DFT results

When a neutral oxygen interstitial defect (O_i) in 2H-AlN (36-atom simulation cell, Al-rich chemical potentials) is calculated with DFT (PBEsol) (remark: doubtful: it includes the strain energy of another functional's geometry), the defect formation energy is 1.10 eV.
We ran SevenNet-l3i5 (machine-learned potential) on neutral interstitial oxygen (O_i) in InAlO3 (R32) (relative to the pure elements, supercell of 40 atoms) and found that its defect formation energy is 1.77 eV.
When the neutral magnesium vacancy (V_Mg) (next to 4 Te) in Mg3SeTe2 (I-4m2) (relative to the pure elements, supercell of 30 atoms) is calculated with LAK (remark: doubtful: it includes the strain energy of another functional's geometry), the defect formation energy is 3.91 eV.
When the neutral lead vacancy (V_Pb) (site 2 of 2) in Pb4SnTe5 (C2/m) (relative to the pure elements, supercell of 30 atoms) is calculated with DFT-LDA (remark: doubtful: it includes the strain energy of another functional's geometry), the defect formation energy is 1.59 eV.
When the neutral vanadium vacancy (Vac_V) in V2HfSi (Fm-3m) (relative to the pure elements, supercell of 32 atoms) is calculated with PET-OMat-S (machine-learned potential), the defect formation energy is 0.33 eV.
We ran DFT-LDA on the neutral beryllium vacancy (V_Be) (site 2 of 3) in Be3Cu (C2/m) (24-atom simulation cell, Cu-rich chemical potentials) and found that its defect formation energy is 0.85 eV.
When a neutral hydrogen interstitial defect (H_i) in Mg3ZnO4 (R-3m) (relative to the pure elements, supercell of 32 atoms) is calculated with WC (remark: doubtful: it includes the strain energy of another functional's geometry), the defect formation energy is 3.12 eV.
We ran DFT-LDA on the neutral silicon vacancy (V_Si) (site 2 of 5) in SnSi7 (Cmm2) (24-atom simulation cell, Sn-rich chemical potentials) (remark: doubtful: it includes the strain energy of another functional's geometry) and found that its defect formation energy is 2.28 eV.
We ran PET-OMat-S+D3(BJ) (machine-learned potential) on a neutral Hf vacancy (site 2 of 2) in Hf3ZrO8 (P-4m2) (48-atom cell, from the pure elements) and found that its defect formation energy is 16.64 eV.
When a neutral silicon-on-germanium antisite (Si_Ge) (site 8 of 9) in Ge3Si (Cm) (36-atom simulation cell, Ge-rich chemical potentials) is calculated with r2SCAN meta-GGA (remark: doubtful: it includes the strain energy of another functional's geometry), the defect formation energy is 0.02 eV.
When a neutral copper interstitial defect (Cu_i) in InAl5N6 (Cm) (relative to the pure elements, supercell of 36 atoms) is calculated with DFT (PBE), the defect formation energy is 5.77 eV.
We ran PBE+D4 on a neutral magnesium-on-zinc antisite (Mg_Zn) in MgZnCl4 (P2/m) (relative to the pure elements, supercell of 24 atoms) (remark: doubtful: it includes the strain energy of another functional's geometry) and found that its defect formation energy is -2.04 eV.
When a neutral As vacancy (site 4 of 6) in InGa5As6 (P1) (24-atom cell, from the pure elements) is calculated with MS2 (remark: doubtful: it includes the strain energy of another functional's geometry), the defect formation energy is 3.42 eV.
We ran PET-OMAD-S (machine-learned potential) on neutral interstitial platinum (Pt_i) in Pt5CdAs (P4/mmm) (relative to the pure elements, supercell of 28 atoms) and found that its defect formation energy is 1.77 eV.
When a neutral Mo-on-Ti antisite (site 2 of 2) in Ti2Mo2C3 (R3m) (28-atom cell, from the pure elements) is calculated with SevenNet-l3i5 (machine-learned potential), the defect formation energy is 1.07 eV.
We ran LAK on a neutral tin-on-cadmium antisite (Sn_Cd) in Pt2CdSn (P-6m2) (relative to the pure elements, supercell of 32 atoms) (remark: doubtful: it includes the strain energy of another functional's geometry) and found that its defect formation energy is -0.50 eV.